| Crystal | Case | Theory | Remark | E_seg at the most stable site (reference: most stable site in bulk Mo, negative = bound) [eV] |
|---|---|---|---|---|
| H at the Σ9 (114)[1-10] symmetric tilt boundary in body-centred cubic Mo | boundary loaded with 1.19 solute atoms per nm² | DFT-PBEsol | the same calculation in r2SCAN missed its lab check | -0.96 |